Calculated properties

crystal	system	theory	average S–Ga bond length over 3 bonds to the defect S [angstrom]	total spin magnetic moment [μ_B]
GaN	scandium-sulfur pair (Sc_Ga–S_N), charge +1, C3v symmetry	DFT (r2SCAN)	2.246	0